Calculated properties

Within LAK + defect scattering theory, O substituting for Si in an off-center position in NiSi [Pnma] (remark: not checked against measurements) is found to have a Δρ0,avg/c in the dilute limit of 28.3 μΩ cm per at.%. Vacancy-assisted Sc migration in RuSi [Pm-3m] (replacing ruthenium, with a ruthenium-site vacancy as its partner) was studied in PBEsol on r²SCAN geometries (remark: not checked against measurements; an upper bound; activation energies built on it missed their lab check), where its migration energy for three-dimensional diffusion equals 3.73 eV and its highest transition-state energy among the impurity hops, referenced to the ground-state impurity–vacancy complex equals 2.37 eV. Within r²SCAN, Hf at the In position in zincblende InP (ground-state configuration in each charge state) is found to have a relaxation volume at charge +1, Fermi level at the top of the valence band of 2.0 Å^3, an Ω_rel for q = +1 with EF at the conduction-band minimum of 15.7 Å^3, a dE_f/dε_∥ ((001) biaxial strain, tension positive, charge state +1, EF = E_VBM) of -8 meV/% and a formation energy change per unit tensile strain under [110] uniaxial stress, q = +1, EF at the valence band maximum of -4 meV/%. An O atom (bonded to 2 In and 1 Ga at 1.83 to 2.23 Å) in amorphous In-Ga oxide (In:Ga = 2:1) (defect-free, quenched sample 7) was studied in r²SCAN (remark: such values missed their lab check; a learned potential made the glass), where its oxygen-17 quadrupolar coupling C_Q equals 5.32 MHz and its EFG asymmetry parameter η equals 0.35. Within B2GP-PLYP-D3(BJ)//ωB97X-D3(BJ), the gas-phase ion-pair formation e⁻ + GaCl(NMe2)2 → GaCl(NMe2)⁻ + NMe2⁺ (rearranged) + e⁻ (remark: not checked against measurements) is found to have a thermochemical threshold Eth(0 K) of 6.59 eV. Within PBEsol with a finer k-mesh on r²SCAN+rVV10 geometries, a shorted capacitor of polar (Pca21) Hf0.5Zr0.5O2 (001) between Mo(110) electrodes (8 cation planes thick, ordered alloy, bcc Mo strained to fit the film, abrupt single-domain model, polarization counted from cubic fluorite, with Ru in place of the metal of the electrode's first plane at its top interface, at the bottom electrode) (remark: the same calculation in r2SCAN+rVV10 missed its lab check; an electrode reconstructed; includes any change in the interface's bonding) is found to have a Φn(P away from electrode) − Φn(P toward electrode) of 0.18 eV. gaseous CHF2Cl (name: chlorodifluoromethane) was studied in binary-encounter-Bethe (BEB) theory on G0W0 levels//ωB97X-D3(BJ) (remark: not checked against measurements), where its incident electron energy at maximum ionization cross section equals 94 eV. the reaction Ru(CH2CHCHCH2)(PhEt)* → Ru(PhEt)* + CH2CHCHCH2* on Ru(0001) precovered with 7.5 NH per nm² (1.59 nm² cell, PhEt: ethylbenzene) was studied in harmonic transition-state theory on r²SCAN+rVV10//rev-vdW-DF2 (remark: the same calculation in rev-vdW-DF2 missed its lab check on clean surfaces' barriers; the layer has a lower arrangement that the search missed; the barrier may be far too high, as the path may not begin at the reactant's lowest pose; a lower path may have been missed; only an estimate, as no saddle converged; may be too fast, as any rise to the separated fragments isn't counted), where its log10(reaction probability per collision from the gas) at 300 °C, site blocking by the layer ignored equals -2.2. gaseous Hf(NEt2) (name: (diethylamido)hafnium) was studied in G0W0@ωB97X-D3(BJ)//ωB97X-D3(BJ) (remark: not checked against measurements), where its IE of occupied level 7, numbered from the top with degenerate levels merged equals 12.8 eV, its IE of occupied level 8, numbered from the top with degenerate levels merged equals 13.2 eV, its IE of occupied level 9, numbered from the top with degenerate levels merged equals 13.6 eV, its IE of occupied level 10, numbered from the top with degenerate levels merged equals 14.4 eV, its IE of occupied level 11, numbered from the top with degenerate levels merged equals 14.6 eV and its IE of occupied level 12, numbered from the top with degenerate levels merged equals 16.3 eV. the aqueous cleavage of the Si-O bond of Si-OH at a corner of the cage Si4O6, whose other corners bear H (a cluster model of SiO2) by water (associative pathway in pure water, 3 extra explicit H2O) was studied in ωB97M-V/SMD//B3LYP-D4 (remark: this method missed its lab check), where its electronic energy of the reactant complex relative to the isolated reactants equals -37.8 kJ mol⁻¹, its Eel(TS1, Si-O formation) − Eel(separated reactants) equals -17.9 kJ mol⁻¹, its electronic energy of adduct IM1 with respect to the separated reactants equals -27.8 kJ mol⁻¹, its Eel(TS2, H transfer) − Eel(separated reactants) equals -11.9 kJ mol⁻¹, its electronic energy of the second reaction intermediate (adduct) measured from the reactants at infinite separation equals -10.8 kJ mol⁻¹ and its ΔE(TS3, H transfer) relative to isolated reactants equals -11.6 kJ mol⁻¹. Within r²SCAN+rVV10, the reaction Al-O + H2 → Al-H + H-O of one molecule with one Al-O bond in Al3O3N (amorphous) (at one 1.74 Å bond picked for a low transition state, with the attacked Al bonded to 3 O and 1 N, and the leaving O to 3 Al at angles of 117° and 126° to the bond, with the molecule beside it, before it reacts) (remark: a learned potential made the glass) is found to have a Bader atomic charge Q of the attacked aluminum centre of 2.47 e, a Bader effective charge of the departing O atom of -1.66 e, a Bader charge of the molecule-derived attacking H of 0.03 e and a Bader charge on the transferred H atom of -0.06 e. The band of the antisymmetric Ru-C stretch of CH bonded to two C and Ru (one mode per cell) at the reacting site before the step O-Ru(EtCp)* + N2H4 → O-Ru(NHNH2)* + EtCpH (earlier: Ru(EtCp)(dmpd) binds at O-H and loses dmpd as Hdmpd; dmpd = 2,4-dimethylpentadienyl) on hydroxylated α-cristobalite SiO2(101) (single silanols, 4.9 OH/nm²) (1.6 nm² surface cell) was studied in r²SCAN+rVV10, where its average bond length for the stretching mode equals 2.087 angstrom and its interatomic force constant along the bond axis, from the Cartesian Hessian equals 9.8 eV/Å². Within r²SCAN+rVV10, one N2 molecule in Nb2O5 (amorphous) (at one cell's bottleneck, in a ring of 6 Nb and 6 O atoms, centred 2.14 Å from the nearest atom of the undisturbed glass, closest contact N to O 2.55 Å, at the transition state) (remark: a learned potential made the glass; bonds of the glass change) is found to have a highest harmonic normal-mode frequency of the gas species with the glass network fixed of 2460 cm^-1, a harmonic vibrational frequency of the guest's 2nd highest mode with the glass atoms frozen of 270 cm^-1, a 3rd highest harmonic vibrational wavenumber of the guest in the rigid glass of 240 cm^-1, a guest harm. vib. freq. (4th highest, glass fixed) of 170 cm^-1 and a guest harm. vib. freq. (5th highest, glass fixed) of 150 cm^-1. gaseous HfCl4 (name: hafnium tetrachloride) was studied in binary-encounter-Bethe (BEB) theory on G0W0 levels//ωB97X-D3(BJ) (remark: not checked against measurements), where its electron-impact ionisation rate coefficient for Maxwellian electrons at kT = 2 eV equals 2.4e-16 m³/s, its electron-impact ionisation rate coefficient for Maxwellian electrons at kT = 3 eV equals 2.7e-15 m³/s, its electron-impact ionisation rate coefficient for Maxwellian electrons at kT = 5 eV equals 2.1e-14 m³/s and its electron-impact ionisation rate coefficient for Maxwellian electrons at kT = 10 eV equals 1.2e-13 m³/s. A C atom (bonded to 3 H and N; one of 4 alike) of intact adsorbed Mo(NtBu)2(NMe2)2 on clean Mo(110) (θ = 0.65 nm⁻²) was studied in RPBE ΔSCF on r²SCAN+rVV10 geometries (remark: not checked against measurements; at best metastable, as a reacted form is lower), where its core-level C 1s binding-energy shift (relative to C bonded to 3 H and N in gaseous Mo(NtBu)2(NMe2)2, after adding the adsorbate-free surface's work function) equals -0.83 eV. Within LAK ΔSCF on r²SCAN geometries, a Ga atom (neighbours O at 1.81, 1.83, 1.84 and 1.86 Å; nearest metal Ga at 3.01 Å; 2.16 Å from the defect) at interstitial H (charge +1; as a hydroxyl; nearest metals Ga at 2.2 Å, Ga at 2.5 Å, In at 2.6 Å, Ga at 2.8 Å and Ga at 3.0 Å) in amorphous oxide of In and Ga in the atomic ratio 1:5 (remark: not checked against measurements; a learned potential made the glass; without the cell's charged background, about 0.2 eV higher per unit of positive charge) is found to have a Ga 2p BE shift vs. mean Ga BE of the defect-free film of -0.03 eV. Within HSE06-D3(BJ)//r²SCAN+rVV10, the etch step (*Si)2(*SiH)SiH → the surface without it + SiH2(g) (SiH2 leaving, with its neighbour's H) on H-Si(100) surface (2×1, 1 H on each dimer atom) (cell area 1.18 nm²) (remark: r2SCAN+rVV10 missed its lab check on barriers; for the first to leave a perfect terrace; the products lie above the transition state; the saddle covers only part of the step) is found to have a reaction barrier of 2.78 eV and an overall reaction barrier, taken as the greatest climb from any state to a later one on the energy profile including desorption of 6.88 eV. An O atom (bonded to 2 In and 2 Zn; 3.11 Å from the defect) at an O vacancy holding one H (charge +1; as H on metal; the missing O was bonded to 1 In and 2 Zn; nearest metals Zn at 1.9 Å, Zn at 2.0 Å, In at 2.3 Å, Zn at 2.8 Å and Zn at 3.1 Å) in amorphous mixed oxide of indium, gallium and zinc in the atomic proportions 5:1:6 was studied in HSE06 on r²SCAN geometries (remark: such values missed their lab check; a learned potential made the glass; includes a lasting rearrangement of the glass), where its oxygen-17 quadrupolar coupling C_Q equals 2.14 MHz. An In atom (bonded to 5 O; 3.76 Å from the defect) at an O vacancy holding one H (charge -1; as H on metal; the missing O was bonded to 3 In and 1 Ga; nearest metals Ga at 1.8 Å, In at 2.2 Å, In at 2.4 Å, In at 2.7 Å and Ga at 2.8 Å) in amorphous In-Ga oxide (In:Ga = 1:2) was studied in LAK on r²SCAN geometries (remark: such values missed their lab check, which had only other elements; a learned potential made the glass; metals trap two of the electrons, and in HSE06 such forms are almost never as stable as charge +1; includes a lasting rearrangement of the glass), where its C_Q(¹¹⁵In) equals -229 MHz. An O atom (bonded to 1 In, 1 Ga and 1 Zn; 2.94 Å from the defect) at an O vacancy (charge 0; the missing O was bonded to 2 In and 1 Ga; nearest metals In at 1.3 Å, In at 1.8 Å, Ga at 2.9 Å, Zn at 3.3 Å and Zn at 3.5 Å) in amorphous mixed oxide of indium, gallium and zinc in the atomic proportions 1:3:2 was studied in r²SCAN (remark: not checked against measurements; a learned potential made the glass; with the core hole its sign may differ), where its initial-state ΔBE(O 1s) vs. the O mean in the defect-free film equals -0.24 eV and its initial-state O 1s core-level shift (CLS) from the same atom's binding energy in the pristine structure equals -0.19 eV. Within r²SCAN, vacancy-assisted Ca migration in Ru2Al3 [I4/mmm] (replacing aluminum, with an aluminum-site vacancy as its partner) is found to have a Q_Bader(Ca), lowest-energy state of 1.15 e, a m_Ca, lowest-energy state of 0 μB, a relaxation volume Ω_rel of the lowest-energy state of 3.8 Å^3, a shortest Ca-Ru distance in the lowest-energy state of 2.65 angstrom and a shortest Ca-Al distance in the lowest-energy state of 2.73 angstrom. I migration by the interstitial mechanism in NiAl [Pm-3m] (at rest I takes a site of Al and pushes that atom out, at the highest saddle for diffusion in three dimensions, I next to 8 Ni and 6 Al, host Al/Ni displaced off the lattice sites) was studied in r²SCAN, where its closest I-Ni contact equals 2.47 angstrom, its closest I-Al contact equals 2.70 angstrom, its off-center displacement of I from the vacancy at the nearest ideal Al site equals 0.21 angstrom and its shortest I–V_Ni distance equals 2.6 angstrom. Within LAK on r²SCAN geometries, an O atom (bonded to 3 Ga; 3.44 Å from the defect) at an O vacancy holding two H (charge 0; as two H on metals; the missing O was bonded to 3 Ga; nearest metals Ga at 1.7 Å, Ga at 2.1 Å, Ga at 2.9 Å, Ga at 3.2 Å and Ga at 3.5 Å) in a-Ga2O3 (remark: such values missed their lab check; a learned potential made the glass) is found to have an oxygen-17 quadrupolar coupling C_Q of 5.63 MHz. the gas-phase protolysis W((CH3)3CN)2(N(CH3)2)2 + HCOOH → W((CH3)3CN)2(N(CH3)2)(HCOO) + HN(CH3)2 was studied in PBE0-D3(BJ)//ωB97X-D3(BJ) (remark: the same calculation in ωB97M-V missed its lab check on transition metals' reaction enthalpies), where its ΔrH(298 K) equals -31.3 kJ mol⁻¹. Within HSE06 (partly with r²SCAN force constants) + T-matrix and Boltzmann transport, Al at the Sn position in cassiterite (SnO2) (defect conc. 1E20/cm³, zero charge, 1 unpaired e⁻, directional avg.) (remark: the same calculation in r2SCAN missed its lab check; leaves out scattering by the defect's spin or reorientation) is found to have a lattice contribution to thermal conductivity at room temperature including boundary scattering with Lb = 20 nm of 10.1 W/(m·K), a lattice contribution to thermal conductivity at room temperature including boundary scattering with Lb = 100 nm of 17.2 W/(m·K) and a lattice contribution to thermal conductivity at room temperature including boundary scattering with Lb = 1000 nm of 25.7 W/(m·K). Within r²SCAN+rVV10, the ligand transfer Cl* + Hhfac → hfac* + HCl, which hands hfac to a top Ga atom (originally bonded to 3 N and 2 Cl) on GaN(0001), with three Cl for every four top Ga atoms (1.05 nm² cell) (remark: other bonds change too; the polar slab has an unscreened field) is found to have a ZPE(separated products) − ZPE(separated reactants) of -0.16 eV. Within optB86b-vdW on r²SCAN geometries, Ti migration by the vacancy mechanism in Nb2N [P-31m] (on Nb's site, paired with a vacancy of Nb) (remark: the same calculation in r2SCAN missed its lab check) is found to have an activation energy of diffusion at a fixed vacancy concentration of 3.07 eV. An N atom (in C8H24N4Ta; bonded to 2 C and Ta, and to W of the surface; one of 3 alike) of reacted Ta(NMe2)5 (split into C8H24N4Ta (on W) and C2H6N (on W)) on clean W(110) (θ = 0.88 nm⁻²) was studied in RPBE ΔSCF on r²SCAN+rVV10 geometries (remark: not checked against measurements; other products may be lower), where its core-level N 1s binding-energy shift (relative to N bonded to 2 C and Ta in gaseous Ta(NMe2)5, a mean over 5 such atoms, after adding the adsorbate-free surface's work function) equals 0.46 eV. An O interstitial complexed with Hf at the Zr position in m-ZrO2 (+1 charge state, S = 1/2, symmetry close to C1) was studied in r²SCAN on HSE06 geometries (remark: this charge is never the stable one), where its total hafnium spin population equals 0.00 electrons, its total oxygen spin population equals 1.02 electrons and its total zirconium spin population equals -0.02 electrons. Within RPBE//rev-vdW-DF2, conversion of the ring species cyclo[CCCH2CH2CCHCH2CH]* to cyclo[CCCH2CH2CCCH2CH]* with release of H* onto Ir(100) (remark: not checked against measurements) is found to have a ΔE of reaction with adsorbates at infinite separation of -0.50 eV. A Cl atom (bonded to Si; Cl-Si 2.23 Å) of intact adsorbed Si2Cl6 on bare Ge(100) p(2×2) surface with tilted dimers (θ = 0.78 nm⁻²) was studied in r²SCAN ΔSCF on r²SCAN+rVV10 geometries (remark: its lab check passed, but had no case like this; at best metastable, as a reacted form is lower), where its binding energy Eb of the chlorine 2p3/2 level with respect to the vacuum level of the surface without adsorbates (calibrated to one measured line) equals 202.87 eV. ZnO, layered hexagonal, buckling suppressed by constraint, Mn dopant on 8.33% of cation sites (zero stress, one Zn44Mn4O48 special quasirandom structure (SQS)) was studied in r²SCAN+rVV10, where its mean qB(Zn) equals 1.31 e, its mean qB(Mn) equals 1.47 e and its mean qB(O) equals -1.32 e.